First-principles data

[r²SCAN] Al4W24BaGe2B24 (space group P-42m): atomic volume = 11.7 Å³/atom
[r²SCAN] NiCo2Ge3 (space group C2/m): ρ = 8.35 g/cm³, E_compound − E_competing phases = 42 meV/atom, cohesive energy = 4.41 eV per atom, Fermi-level density of states = 0.33 per eV per atom
[r²SCAN] Sc2Hf4Ta2C7O (space group R-3m), no spin: ΔHf = -1.29 eV per atom
[r2SCAN+U] Mg7Cu2O9 (space group I4/mmm): B0 = 165 GPa
[r2SCAN+D4] Al2BiO3F3 (space group P31m): ρ = 5.50 g/cm³, E_compound − E_competing phases = 4 meV/atom
[r²SCAN] Be15Au22Ir10 (space group Pm): net magnetic moment μ = 0.00 μB/atom
[r²SCAN] Zn2CoTa (space group F-43m): B0 = 168 GPa
[r2SCAN+rVV10] SrRb2B3CN2 (space group C2), (001) surface: specific surface energy = 0.25 J m-2
[RPBE] Ni4N (space group Pm-3m), (100) surface: RPBE ΔE_ads(*H) = -0.50 eV
[HSE] MoScMgNaO6 (space group C2): calculated minimum direct band gap = 4.05 eV
[r²SCAN] BiSr2BaI2Br (space group P4/mmm), (210) surface: specific surface energy = 0.31 J m-2
[optB86b-vdW] ReCuAgCl6 (space group P2_1): ΔHf = -0.68 eV per atom
[r²SCAN] Co5Si (space group Pmmn), (130) surface: electron work function = 4.97 eV
[r2SCAN+U+rVV10] Al2Cu7O10 (space group P-1): atomic volume = 10.0 Å³/atom
[r2SCAN+rVV10] Tl7Pb15Bi5O (space group R3m): ΔHf = -0.04 eV per atom
[HSE] TlLa11Nb4O28 (space group Pm): calculated fundamental gap including spin–orbit effects = 3.45 eV, ρ = 6.42 g/cm³, E_compound − E_competing phases = 23 meV/atom
[HSE] VScO3 (space group Pnma): calculated minimum direct band gap = 2.77 eV, ρ = 4.66 g/cm³, E_compound − E_competing phases = 49 meV/atom
[r2SCAN+rVV10] magnesium tellurite (MgTeO3) (space group P6_322): shear modulus = 28 GPa, Young's modulus = 67 GPa
[HSE] NaOH·H2O (space group P-1): calculated band gap Eg = 6.19 eV
[r²SCAN] AuCO3 (space group Cmcm), (110) surface (remark: perhaps lowered by a distortion): specific surface energy = 0.08 J m-2
[r²SCAN] LiZn2AlO4 (space group Pmn21), (230) surface: specific surface energy = 1.11 J m-2
[r²SCAN] Cs3SbO4 (space group Pmmn): net magnetic moment μ = 0.00 μB/atom
[r²SCAN] Pt3La2CaAs3 (space group R-3c): ρ = 9.36 g/cm³, E_compound − E_competing phases = -7 meV/atom, cohesive energy = 5.33 eV per atom, Fermi-level density of states = 0.20 per eV per atom
[r²SCAN] Rh2Sb (space group Fm-3m): net magnetic moment μ = 0.00 μB/atom